crystal & symmetry & system & functional & remark & result \\
\hline
Cd₄Te₃S & Pmn2₁, #31 & F replacing Te, site 2a at 0 0.16 0.62 & r2SCAN+rVV10 with HSE06 band edges & - & FWHM at 300 K of the luminescence from hole capture by a centre of charge -1 0.36 eV \\
orthorhombic SiAs₂ & - & C replacing As, site 4h at 0.05 0.89 0.5 & r2SCAN+rVV10 with HSE06 band edges & - & emission FWHM at 300 K for electron capture in charge state 0 0.27 eV \\
Dy₂OS₂ & Pnma, #62 & Dy interstitial & r2SCAN with HSE06 band edges & - & FWHM at 300 K of the luminescence from hole capture by a centre of charge +2 0.40 eV \\
stannite Cu2ZnSiTe4 & I-42m & P on Si's site & r2SCAN+rVV10 with HSE06 band edges & - & emission FWHM at 300 K for electron capture in charge state +1 0.19 eV \\
Sr₈PtSi₂O₁₄ & C2, #5 & Al replacing Si & r2SCAN with HSE06 band edges & further charges may be stable & emission FWHM at 300 K for electron capture in charge state 0 0.60 eV \\
ScGeSbO₆ & P4₂nm, #102 & Cr replacing Sc & r2SCAN with HSE06 band edges & further charges may be stable; Its formation energy is below zero at every Fermi level, so either the crystal takes up this defect in bulk, or a competing phase that would limit it isn't listed & emission FWHM at 300 K for electron capture in charge state +1 0.60 eV \\
SrZnF₄ & I4₁/a, #88 & Li replacing Sr & r2SCAN with HSE06 band edges & - & emission FWHM at 300 K for electron capture in charge state 0 1.12 eV \\
CaFe2O4-type SrIn₂O₄ & - & N replacing O, site 4c at 0.29 0.25 0.83 & HSE & further charges may be stable & FWHM at 300 K of the luminescence from hole capture by a centre of charge -1 0.57 eV \\
BiIn3S4 & Cc & Ni on Bi's site & r2SCAN+rVV10 with HSE06 band edges & - & emission FWHM at 300 K for electron capture in charge state +2 0.33 eV \\
Y₃AlO₆ & Cmc2₁, #36 & F replacing O, site 8b at 0.16 0.02 0.27 & r2SCAN with HSE06 band edges & further charges may be stable & FWHM at 300 K of the luminescence from hole capture by a centre of charge 0 0.74 eV \\
1T-ZrS₂ & - & Ta replacing Zr & HSE & - & FWHM at 300 K of the luminescence from hole capture by a centre of charge 0 0.31 eV \\
β-Li₃PO₄ & - & H at an interstitial site & r2SCAN with HSE06 band edges & - & FWHM at 300 K of the luminescence from hole capture by a centre of charge -1 1.00 eV \\
Na₄PbO₄ & P1̄, #2 & Mn replacing Pb & r2SCAN with HSE06 band edges & further charges may be stable & emission FWHM at 300 K for electron capture in charge state +2 0.66 eV \\
zinc-blende ZnTe & - & Ta replacing Zn & HSE & - & FWHM at 300 K of the luminescence from hole capture by a centre of charge 0 0.27 eV \\
BaMo3O10 & P21/c & C on O's site, site 4e at 0.37 0.12 0.11 & r2SCAN with HSE06 band edges & - & FWHM at 300 K of the luminescence from hole capture by a centre of charge -2 0.60 eV \\
LuBiO₃ & C2/c, #15 & O vacancy defect, site 8f at 0.15 0.04 0.83 & r2SCAN with HSE06 band edges & further charges may be stable & FWHM at 300 K of the luminescence from hole capture by a centre of charge 0 0.57 eV \\
Sr₅SeS₄ & C2/m, #12 & Li replacing Sr, site 4i at 0.4 0 0.6 & r2SCAN+rVV10 with HSE06 band edges & - & emission FWHM at 300 K for electron capture in charge state 0 0.40 eV \\
Ca2MgAs2 & Cmc21 & interstitial Ca & r2SCAN+rVV10 with HSE06 band edges & further charges may be stable & FWHM at 300 K of the luminescence from hole capture by a centre of charge +1 0.41 eV \\
HgCd₃Te₄ & I4̄2m, #121 & Te-on-Cd antisite defect, site 2b at 0 0 0.5 & r2SCAN+rVV10 with HSE06 band edges & - & emission FWHM at 300 K for electron capture in charge state +1 0.34 eV \\
CdGaAsS & R3m, #160 & Li replacing Cd & r2SCAN with HSE06 band edges & further charges may be stable & emission FWHM at 300 K for electron capture in charge state 0 0.45 eV \\
BaCu2Se2 & Pnma & F on Se's site, site 4c at 0.34 0.25 0.46 & r2SCAN with HSE06 band edges & - & FWHM at 300 K of the luminescence from hole capture by a centre of charge -1 0.32 eV \\
WMoSe₂S₂ & P6̄m2, #187 & S vacancy defect & r2SCAN+rVV10 with HSE06 band edges & further charges may be stable & FWHM at 300 K of the luminescence from hole capture by a centre of charge -1 0.18 eV \\
Ca₄Nb₂O₉ & P2₁/c, #14 & Cl replacing O, site 4e at 0.17 0.17 0.55 & r2SCAN with HSE06 band edges & further charges may be stable & FWHM at 300 K of the luminescence from hole capture by a centre of charge 0 0.67 eV \\
rutile (TiO₂) & - & P at an interstitial site & r2SCAN with HSE06 band edges & further charges may be stable & FWHM at 300 K of the luminescence from hole capture by a centre of charge +4 0.61 eV \\
Bi₂(SeO₃)₃ & P2₁/c, #14 & N replacing O, site 4e at 0.49 0.03 0.3 & r2SCAN with HSE06 band edges & - & emission FWHM at 300 K for electron capture in charge state 0 0.64 eV \\
La₃YO₆ & R3̄, #148 & Zr replacing La & r2SCAN with HSE06 band edges & - & FWHM at 300 K of the luminescence from hole capture by a centre of charge 0 0.63 eV \\
Sr₂ZnWO₆ & P2₁/c, #14 & O vacancy defect, site 4e at 0.31 0.24 0.03 & r2SCAN with HSE06 band edges & further charges may be stable; The perfect crystal gains by a distortion that a defect or a carrier set off in another calculation, so it is probably unstable at 0 K, and these numbers are for the undistorted form & FWHM at 300 K of the luminescence from hole capture by a centre of charge 0 0.72 eV \\
beta-Zn2P2O7 & C2/m & S on O's site, site 8j at 0.22 0.15 0.22 & r2SCAN with HSE06 band edges & further charges may be stable & emission FWHM at 300 K for electron capture in charge state +2 1.14 eV \\
YAB (YAl3(BO3)4) & R32 & B vacancy, site 9e at 0.56 0 0.5 & r2SCAN with HSE06 band edges & further charges may be stable & FWHM at 300 K of the luminescence from hole capture by a centre of charge -3 0.73 eV \\
CuMg2AlSe4 & I-42m & Cu vacancy & r2SCAN with HSE06 band edges & further charges may be stable & emission FWHM at 300 K for electron capture in charge state 0 0.25 eV \\
TeO₂ & C2/c, #15 & Cr replacing Te & r2SCAN+rVV10 with HSE06 band edges & - & emission FWHM at 300 K for electron capture in charge state 0 0.71 eV \\
AgMg₂InS₄ & I4̄2m, #121 & Ce replacing Ag & r2SCAN with HSE06 band edges & further charges may be stable & FWHM at 300 K of the luminescence from hole capture by a centre of charge +1 0.28 eV \\